Q: What does r2SCAN+rVV10 give for Ba2Sr3CaTe6 [C2/m, No. 12]?
A: The C44 is 36.4 GPa, the C55 is 18.2 GPa, the C66 is 15.8 GPa, the C15 is 9.2 GPa, the C25 is -5.1 GPa and the C35 is -4.4 GPa.